Simulation summary

1. Li4GaGe (Amm2): DFT (r2SCAN) density 3.15 g/cm³, energy above competing phases 21 meV/atom, cohesive energy 2.53 eV/atom, states at Fermi level 0.12 per eV per atom
2. MnCrO3(SeO3) (P21, monoclinic): r²SCAN+U+rVV10 density 4.12 g/cm³, energy above competing phases 133 meV/atom
3. Y3Ni6Ga2 intermetallic (Im-3m, cubic): DFT (r2SCAN) density 7.27 g/cm³, energy above competing phases -12 meV/atom, cohesive energy 4.70 eV/atom, states at Fermi level 0.64 per eV per atom
4. Ti3IrN (titanium iridium nitride) (Cmcm, orthorhombic): DFT (r2SCAN) density 8.65 g/cm³, energy above competing phases 12 meV/atom, cohesive energy 6.49 eV/atom, states at Fermi level 0.36 per eV per atom
5. BiSb7F40 (P-1, triclinic): rev-vdW-DF2 density 4.23 g/cm³, energy above competing phases 0 meV/atom
6. ordered Cd0.2Zn0.8Se0.8S0.2 (Imm2, orthorhombic): r²SCAN+rVV10 density 5.24 g/cm³, energy above competing phases 13 meV/atom, cohesive energy 3.02 eV/atom
7. LiSmS2 (I41/amd): DFT (r2SCAN) density 4.21 g/cm³, energy above competing phases -6 meV/atom
8. Rh4GeSb3 (Pm): r²SCAN+rVV10 density 10.04 g/cm³, energy above competing phases 11 meV/atom, cohesive energy 5.01 eV/atom, states at Fermi level 0.36 per eV per atom
9. BaAg2SnS4 (barium silver tin sulfide) (I222, orthorhombic): DFT (r2SCAN) density 4.90 g/cm³, energy above competing phases -44 meV/atom, cohesive energy 3.79 eV/atom; vs measured: density = 5.022 g/cm³ (orthorhombic, X-ray density)
10. KCu4Se2 (potassium copper selenide) (R-3m, rhombohedral): DFT (r2SCAN) density 5.82 g/cm³, energy above competing phases 137 meV/atom, cohesive energy 3.40 eV/atom, states at Fermi level 0.20 per eV per atom
11. NiAsO3 (P1, triclinic): r²SCAN+U density 5.02 g/cm³, energy above competing phases 55 meV/atom
12. Ac2InTe (actinium indium telluride) (R-3m, rhombohedral): r²SCAN+rVV10 density 7.48 g/cm³, energy above competing phases 95 meV/atom, cohesive energy 4.32 eV/atom, states at Fermi level 0.49 per eV per atom
13. CoGa4Al intermetallic (I4/mcm, tetragonal): DFT (r2SCAN) density 6.59 g/cm³, energy above competing phases 39 meV/atom, cohesive energy 3.42 eV/atom, states at Fermi level 0.39 per eV per atom
14. SmCu4Ag intermetallic (F-43m, cubic): DFT (r2SCAN) density 9.36 g/cm³, energy above competing phases -25 meV/atom, states at Fermi level 0.48 per eV per atom
15. Ca2Ag3In5 intermetallic (Cmc21, orthorhombic): DFT (r2SCAN) density 6.86 g/cm³, energy above competing phases 29 meV/atom, cohesive energy 2.83 eV/atom, states at Fermi level 0.36 per eV per atom
16. Hf3MnFe8 (R3m): DFT (r2SCAN) density 10.24 g/cm³, energy above competing phases -14 meV/atom, cohesive energy 5.18 eV/atom, states at Fermi level 0.37 per eV per atom
17. Ba2F5 (barium fluoride) (R-3m, rhombohedral): r²SCAN+rVV10 density 4.96 g/cm³, energy above competing phases 22 meV/atom, cohesive energy 4.88 eV/atom
18. Ag2MoBr6 (silver molybdenum bromide) (R-3, rhombohedral): r²SCAN+rVV10 density 5.50 g/cm³, energy above competing phases 4 meV/atom, cohesive energy 2.90 eV/atom, states at Fermi level 0.45 per eV per atom
19. K2C2 (potassium carbide) (I41/acd, tetragonal): r²SCAN+rVV10 density 1.64 g/cm³, energy above competing phases 171 meV/atom, cohesive energy 4.17 eV/atom; vs measured: density = 1.62 g/cm³ (X-ray)
20. Cu2InGaTe4 (I-4): DFT (r2SCAN) density 5.92 g/cm³, energy above competing phases 4 meV/atom, cohesive energy 3.11 eV/atom
21. rhombohedral Bi2Se3 (R-3m, rhombohedral): SCAN density 7.31 g/cm³; vs measured: density = 7.51 g/cm³ (298 K)
22. Mg3Te2Se (Cmc21): r²SCAN+rVV10 density 3.67 g/cm³, energy above competing phases 13 meV/atom, cohesive energy 3.36 eV/atom
23. NaBaYF6 (sodium barium yttrium fluoride) (P3, trigonal): DFT (r2SCAN) density 4.72 g/cm³, energy above competing phases 46 meV/atom, cohesive energy 5.42 eV/atom
24. Sr16Al24AsO48Se3 (F-43m, cubic): DFT (r2SCAN) density 3.20 g/cm³, energy above competing phases 15 meV/atom, cohesive energy 6.05 eV/atom, states at Fermi level 0.17 per eV per atom